First-principles data

crystal & space group & case & functional & remark & result \\
\hline
zincblende SiC & - & ruthenium incorporated on the carbon sublattice, neutral charge state, defect density 1×10²⁰ cm⁻³ & PBEsol (partly with r2SCAN force constants) + T-matrix and Boltzmann transport & the same calculation in r2SCAN missed its lab check; from a small supercell, whose images affect the defect strongly & ⟨τ$_{ph}$-def⁻¹⟩ at 2 THz (mass difference only) 0.97 ns⁻¹; ⟨τ$_{ph}$-def⁻¹⟩ at 3 THz (mass difference only) 7.7 ns⁻¹; ⟨τ$_{ph}$-def⁻¹⟩ at 4 THz (mass difference only) 54 ns⁻¹; ⟨τ$_{ph}$-def⁻¹⟩ at 6 THz (mass difference only) 280 ns⁻¹; ⟨τ$_{ph}$-def⁻¹⟩ at 8 THz (mass difference only) 80 ns⁻¹; ⟨τ$_{ph}$-def⁻¹⟩ at 12 THz (mass difference only) 81 ns⁻¹ \\
zinc-blende InP & F-43m & Si on In's site, charge +1, no free-carrier scattering, 1e20 defects/cm³ & HSE06 (partly with r2SCAN force constants) + T-matrix and Boltzmann transport & the same calculation in r2SCAN missed its lab check on dopants that give free carriers & ⟨τ$_{ph}$-def⁻¹⟩ at 0.5 THz (mass difference only) 0.025 ns⁻¹; ⟨τ$_{ph}$-def⁻¹⟩ at 1 THz (mass difference only) 0.44 ns⁻¹; ⟨τ$_{ph}$-def⁻¹⟩ at 1.5 THz (mass difference only) 2.8 ns⁻¹; ⟨τ$_{ph}$-def⁻¹⟩ at 2 THz (mass difference only) 13 ns⁻¹; ⟨τ$_{ph}$-def⁻¹⟩ at 3 THz (mass difference only) 72 ns⁻¹ \\
diamond cubic Si & Fd-3m & O on Si's site, neutral, O relaxed off the site, like an interstitial beside a vacancy, 1e20 defects/cm³ & HSE06 (partly with r2SCAN force constants) + T-matrix and Boltzmann transport & the same calculation in r2SCAN missed its lab check; from a small supercell, whose images affect the defect strongly & ⟨τ$_{ph}$-def⁻¹⟩ at 1 THz (mass difference only) 0.0047 ns⁻¹; ⟨τ$_{ph}$-def⁻¹⟩ at 1.5 THz (mass difference only) 0.025 ns⁻¹; ⟨τ$_{ph}$-def⁻¹⟩ at 2 THz (mass difference only) 0.083 ns⁻¹; ⟨τ$_{ph}$-def⁻¹⟩ at 3 THz (mass difference only) 0.57 ns⁻¹; ⟨τ$_{ph}$-def⁻¹⟩ at 4 THz (mass difference only) 3.6 ns⁻¹; ⟨τ$_{ph}$-def⁻¹⟩ at 6 THz (mass difference only) 12 ns⁻¹ \\
MgO & - & nickel incorporated on the magnesium sublattice, charge +2, defect conc. 1E20 cm-3, w/o free-carrier scattering & r2SCAN + T-matrix and Boltzmann transport & this method missed its lab check on dopants that give free carriers & ⟨τ$_{ph}$-def⁻¹⟩ at 2 THz (mass difference only) 0.21 ns⁻¹; ⟨τ$_{ph}$-def⁻¹⟩ at 3 THz (mass difference only) 1.5 ns⁻¹; ⟨τ$_{ph}$-def⁻¹⟩ at 4 THz (mass difference only) 7.8 ns⁻¹; ⟨τ$_{ph}$-def⁻¹⟩ at 6 THz (mass difference only) 150 ns⁻¹; ⟨τ$_{ph}$-def⁻¹⟩ at 8 THz (mass difference only) 41 ns⁻¹; ⟨τ$_{ph}$-def⁻¹⟩ at 12 THz (mass difference only) 18 ns⁻¹ \\
wurtzite BeO & P63mc & Si on Be's site, neutral, 1e20 defects/cm³ & r2SCAN + T-matrix and Boltzmann transport & this method missed its lab check & ⟨τ$_{ph}$-def⁻¹⟩ at 3 THz (mass difference only) 0.25 ns⁻¹; ⟨τ$_{ph}$-def⁻¹⟩ at 4 THz (mass difference only) 0.93 ns⁻¹; ⟨τ$_{ph}$-def⁻¹⟩ at 6 THz (mass difference only) 7.9 ns⁻¹; ⟨τ$_{ph}$-def⁻¹⟩ at 8 THz (mass difference only) 57 ns⁻¹; ⟨τ$_{ph}$-def⁻¹⟩ at 12 THz (mass difference only) 52 ns⁻¹; ⟨τ$_{ph}$-def⁻¹⟩ at 16 THz (mass difference only) 76 ns⁻¹ \\
AlSb & - & arsenic incorporated on the aluminum sublattice, neutral charge state, defect density 1×10²⁰ cm⁻³ & PBEsol (partly with r2SCAN force constants) + T-matrix and Boltzmann transport & the same calculation in r2SCAN missed its lab check; from a small supercell, whose images affect the defect strongly & ⟨τ$_{ph}$-def⁻¹⟩ at 0.5 THz (mass difference only) 0.014 ns⁻¹; ⟨τ$_{ph}$-def⁻¹⟩ at 1 THz (mass difference only) 0.37 ns⁻¹; ⟨τ$_{ph}$-def⁻¹⟩ at 1.5 THz (mass difference only) 7.4 ns⁻¹; ⟨τ$_{ph}$-def⁻¹⟩ at 2 THz (mass difference only) 9.9 ns⁻¹; ⟨τ$_{ph}$-def⁻¹⟩ at 3 THz (mass difference only) 2.5 ns⁻¹ \\
cubic diamond (C) & - & substitutional beryllium, charge -2, defect conc. 1E20 cm-3, w/o free-carrier scattering & PBEsol (partly with r2SCAN force constants) + T-matrix and Boltzmann transport & the same calculation in r2SCAN missed its lab check on dopants that give free carriers; from a small supercell, whose images affect the defect strongly & ⟨τ$_{ph}$-def⁻¹⟩ at 4 THz (mass difference only) 0.0028 ns⁻¹; ⟨τ$_{ph}$-def⁻¹⟩ at 6 THz (mass difference only) 0.014 ns⁻¹; ⟨τ$_{ph}$-def⁻¹⟩ at 8 THz (mass difference only) 0.047 ns⁻¹; ⟨τ$_{ph}$-def⁻¹⟩ at 12 THz (mass difference only) 0.28 ns⁻¹; ⟨τ$_{ph}$-def⁻¹⟩ at 16 THz (mass difference only) 1.3 ns⁻¹; ⟨τ$_{ph}$-def⁻¹⟩ at 24 THz (mass difference only) 5.5 ns⁻¹ \\
α-Al2O3 & R-3c & Si on Al's site, charge -1, no free-carrier scattering, 1e20 defects/cm³ & PBEsol (partly with r2SCAN force constants) + T-matrix and Boltzmann transport & the same calculation in r2SCAN missed its lab check on dopants that give free carriers; rough, as a distortion around the defect is nearly unstable & ⟨τ$_{ph}$-def⁻¹⟩ at 2 THz (mass difference only) 0.00014 ns⁻¹; ⟨τ$_{ph}$-def⁻¹⟩ at 3 THz (mass difference only) 0.00075 ns⁻¹; ⟨τ$_{ph}$-def⁻¹⟩ at 4 THz (mass difference only) 0.0027 ns⁻¹; ⟨τ$_{ph}$-def⁻¹⟩ at 6 THz (mass difference only) 0.024 ns⁻¹; ⟨τ$_{ph}$-def⁻¹⟩ at 8 THz (mass difference only) 0.14 ns⁻¹; ⟨τ$_{ph}$-def⁻¹⟩ at 12 THz (mass difference only) 0.22 ns⁻¹ \\
zinc-blende GeSi & F-43m & Cr on Ge's site, ordered model, neutral, 2 unpaired electrons, 1e20 defects/cm³ & r2SCAN + T-matrix and Boltzmann transport & this method missed its lab check; leaves out scattering by the defect's spin or reorientation; the real, disordered material conducts heat much less well & ⟨τ$_{ph}$-def⁻¹⟩ at 0.5 THz (mass difference only) 0.00078 ns⁻¹; ⟨τ$_{ph}$-def⁻¹⟩ at 1 THz (mass difference only) 0.013 ns⁻¹; ⟨τ$_{ph}$-def⁻¹⟩ at 1.5 THz (mass difference only) 0.073 ns⁻¹; ⟨τ$_{ph}$-def⁻¹⟩ at 2 THz (mass difference only) 0.29 ns⁻¹; ⟨τ$_{ph}$-def⁻¹⟩ at 3 THz (mass difference only) 3.7 ns⁻¹; ⟨τ$_{ph}$-def⁻¹⟩ at 4 THz (mass difference only) 10 ns⁻¹ \\
β-Si$_{3}$N$_{4}$ & - & germanium incorporated on the silicon sublattice, q = -2, Ge relaxed off-site to a vacancy–interstitial-like geometry, no electron–phonon scattering, defect density 1e20 cm⁻³ & PBEsol (partly with r2SCAN force constants) + T-matrix and Boltzmann transport & the same calculation in r2SCAN missed its lab check on dopants that give free carriers; this method makes the pure crystal's conductivity far too high & ⟨τ$_{ph}$-def⁻¹⟩ at 2 THz (mass difference only) 0.46 ns⁻¹; ⟨τ$_{ph}$-def⁻¹⟩ at 3 THz (mass difference only) 3.4 ns⁻¹; ⟨τ$_{ph}$-def⁻¹⟩ at 4 THz (mass difference only) 10 ns⁻¹; ⟨τ$_{ph}$-def⁻¹⟩ at 6 THz (mass difference only) 87 ns⁻¹; ⟨τ$_{ph}$-def⁻¹⟩ at 8 THz (mass difference only) 63 ns⁻¹; ⟨τ$_{ph}$-def⁻¹⟩ at 12 THz (mass difference only) 48 ns⁻¹ \\
beta-Ga$_{2}$O$_{3}$ & - & indium incorporated on the gallium sublattice, octahedral Ga position, charge q = 0, defect density 1e20 cm⁻³ & PBEsol (partly with r2SCAN force constants) + T-matrix and Boltzmann transport & the same calculation in r2SCAN missed its lab check; the longest shear waves are probably too slow & ⟨τ$_{ph}$-def⁻¹⟩ at 1 THz (mass difference only) 0.042 ns⁻¹ \\
monoclinic HfO2 & P21/c & Na on Hf's site, charge -3, no free-carrier scattering, 1e20 defects/cm³ & PBEsol (partly with r2SCAN force constants) + T-matrix and Boltzmann transport & the same calculation in r2SCAN missed its lab check on dopants that give free carriers; the host's anharmonic force constants fit less well than usual & ⟨τ$_{ph}$-def⁻¹⟩ at 1.5 THz (mass difference only) 0.80 ns⁻¹; ⟨τ$_{ph}$-def⁻¹⟩ at 2 THz (mass difference only) 2.4 ns⁻¹; ⟨τ$_{ph}$-def⁻¹⟩ at 3 THz (mass difference only) 13 ns⁻¹; ⟨τ$_{ph}$-def⁻¹⟩ at 4 THz (mass difference only) 38 ns⁻¹; ⟨τ$_{ph}$-def⁻¹⟩ at 6 THz (mass difference only) 51 ns⁻¹; ⟨τ$_{ph}$-def⁻¹⟩ at 8 THz (mass difference only) 18 ns⁻¹ \\
AlAs & - & carbon incorporated on the aluminum sublattice, charge +1, defect conc. 1E20 cm-3, w/o free-carrier scattering & HSE06 (partly with r2SCAN force constants) + T-matrix and Boltzmann transport & the same calculation in r2SCAN missed its lab check on dopants that give free carriers & ⟨τ$_{ph}$-def⁻¹⟩ at 0.5 THz (mass difference only) 0.00062 ns⁻¹; ⟨τ$_{ph}$-def⁻¹⟩ at 1 THz (mass difference only) 0.011 ns⁻¹; ⟨τ$_{ph}$-def⁻¹⟩ at 1.5 THz (mass difference only) 0.064 ns⁻¹; ⟨τ$_{ph}$-def⁻¹⟩ at 2 THz (mass difference only) 0.27 ns⁻¹; ⟨τ$_{ph}$-def⁻¹⟩ at 3 THz (mass difference only) 2.8 ns⁻¹; ⟨τ$_{ph}$-def⁻¹⟩ at 4 THz (mass difference only) 3.9 ns⁻¹ \\
ZnO & - & fluorine incorporated on the oxygen sublattice, charge +1, defect conc. 1E20 cm-3, w/o free-carrier scattering & PBEsol (partly with r2SCAN force constants) + T-matrix and Boltzmann transport & the same calculation in r2SCAN missed its lab check on dopants that give free carriers; the longest shear waves are probably too slow & ⟨τ$_{ph}$-def⁻¹⟩ at 0.5 THz (mass difference only) 2.6e-05 ns⁻¹; ⟨τ$_{ph}$-def⁻¹⟩ at 1 THz (mass difference only) 0.00037 ns⁻¹ \\
c-In$_{2}$O$_{3}$ & - & boron incorporated on the indium sublattice, In site with C2 symmetry, neutral charge state, off-site B resembling an interstitial-vacancy pair, defect concentration 1×10²⁰ cm⁻³ & r2SCAN + T-matrix and Boltzmann transport & this method missed its lab check & ⟨τ$_{ph}$-def⁻¹⟩ at 0.5 THz (mass difference only) 0.012 ns⁻¹; ⟨τ$_{ph}$-def⁻¹⟩ at 1 THz (mass difference only) 0.18 ns⁻¹; ⟨τ$_{ph}$-def⁻¹⟩ at 1.5 THz (mass difference only) 0.85 ns⁻¹; ⟨τ$_{ph}$-def⁻¹⟩ at 2 THz (mass difference only) 2.5 ns⁻¹; ⟨τ$_{ph}$-def⁻¹⟩ at 3 THz (mass difference only) 11 ns⁻¹; ⟨τ$_{ph}$-def⁻¹⟩ at 4 THz (mass difference only) 35 ns⁻¹ \\
Ge & - & substitutional carbon, neutral charge state, defect density 1×10²⁰ cm⁻³ & HSE06 (partly with r2SCAN force constants) + T-matrix and Boltzmann transport & the same calculation in r2SCAN missed its lab check & ⟨τ$_{ph}$-def⁻¹⟩ at 0.5 THz (mass difference only) 0.0071 ns⁻¹; ⟨τ$_{ph}$-def⁻¹⟩ at 1 THz (mass difference only) 0.12 ns⁻¹; ⟨τ$_{ph}$-def⁻¹⟩ at 1.5 THz (mass difference only) 0.64 ns⁻¹; ⟨τ$_{ph}$-def⁻¹⟩ at 2 THz (mass difference only) 3.7 ns⁻¹; ⟨τ$_{ph}$-def⁻¹⟩ at 3 THz (mass difference only) 26 ns⁻¹; ⟨τ$_{ph}$-def⁻¹⟩ at 4 THz (mass difference only) 47 ns⁻¹ \\